aminated monoclinic HfO2(001) with 3.8 bridging NH2 and 3.8 bridging OH per nm², band of the bend of OH bonded to two Hf (mixed with the rock of CH3 bonded to Si; the lower in wavenumber of 2 such; one mode per cell) at the reacting site after the step N-H* + SiMe3(NMe2) → N-SiMe3* + HNMe2, cell area 1.1 nm²; rev-vdW-DF2 (remark: such values missed their lab check in r2SCAN+rVV10; the product may have lower forms); harmonic normal-mode frequency: 836 cm^-1
hydroxylated (101) face of α-cristobalite SiO2 with 4.9 OH nm⁻² present as single silanols, band of the O-H stretch of hydrogen-bonded OH bonded to Mo (one mode per cell) at the reacting site before the step O-MoCl3(OH)* + H2O → O-MoCl2(OH)2* + HCl (earlier: MoCl5 binds at O-H and loses Cl as HCl, then H2O replaces the grafted group's Cl with OH, releasing HCl), cell area 1.6 nm²; rev-vdW-DF2 (remark: such values missed their lab check in r2SCAN+rVV10); harmonic normal-mode frequency: 2956 cm^-1
amorphous InGaZnO4 with 6.9 OH/nm², band of the Ga-O stretch of OH bonded to Ga (one mode per cell) at the reacting site before the step O-SnMe3* + H2O → O-SnMe2(OH)* + CH4 (earlier: SnMe4 binds at O-H and loses Me as CH4), cell area 1.2 nm²; r2SCAN+rVV10 (remark: such values missed their lab check in r2SCAN+rVV10; one small patch, and a learned potential made the glass); harmonic normal-mode frequency: 617 cm^-1
amorphous Si3N4 surface terminated with 4.3 NH2 and 4.3 NH groups per nm², band of the symmetric N-H stretch of hydrogen-bonded NH2 bonded to Si (one mode per cell) at the reacting site after the step N-H* + HfCl4 → N-HfCl3* + HCl, cell area 1.2 nm²; GGA-PBEsol (remark: such values missed their lab check in r2SCAN+rVV10; one small patch, and a learned potential made the glass; the product may have lower forms); harmonic normal-mode frequency: 3338 cm^-1
clean Ru(0001) surface, band of the rock of CH3 bonded to N (the highest in wavenumber of 3 such; one mode per cell) at the reacting site after the step SiMe3* → SiMe2* + Me* (earlier: SiMe3(NMe2) dissociates at its bond to NMe2), cell area 1.0 nm²; r2SCAN+rVV10 (remark: such values missed their lab check in r2SCAN+rVV10; the product may have lower forms); harmonic normal-mode frequency: 1207 cm^-1; harmonic freq. (deuterated, H → D): 1059 cm^-1
(0001)-oriented α-Al2O3 with a hydroxylated surface (15.3 bridging OH sites/nm²), band of the skeletal bend at CH bonded to two C (mixed with the C-C stretch of CH bonded to two C; skeletal bend at C bonded to two C and Si; the 2nd highest in wavenumber of 4 such; one mode per cell) at the reacting site after the step O-H* + SiPh(OMe)3 → O-SiPh(OMe)2* + MeOH, cell area 1.4 nm²; rev-vdW-DF2 (remark: such values missed their lab check in r2SCAN+rVV10; the product may have lower forms); harmonic normal-mode frequency: 991 cm^-1
Si(001)-2×1 surface without adsorbates, band of the scissor of GeH2 bonded to two Ge (mixed with the scissor of GeH2 bonded to Ge; one mode per cell) at the reacting site after the step Ge2H6(g) → Ge2H5* + H* (at the two atoms of one dimer (bare Ge and bare Ge)), cell area 2.4 nm²; r2SCAN+rVV10 (remark: the product may have lower forms); harmonic normal-mode frequency: 846 cm^-1; harmonic freq. (deuterated, H → D): 603 cm^-1
clean Mo(110) surface, loss peak (mostly the antisymmetric deformation of CH3 bonded to three Mo) in the infrared difference spectrum (after less before, reacting groups only, field normal to the surface, 20 cm-1 line width) of the step Me* + H* → CH4 (earlier: CH4 dissociates at a bond to H), cell area 1.1 nm²; r2SCAN+rVV10 (remark: such values missed their lab check in r2SCAN+rVV10; the product may have lower forms); harmonic normal-mode frequency: 1305 cm^-1
α-GaN, Ga monovacancy adjacent to B on the Ga site (V_Ga–B_Ga), charge -1, C1 symmetry, further mode above the host's phonon bands: the only one, largest on an N with 3 Ga as neighbours; r²SCAN; mode frequency (harmonic): 776 cm^-1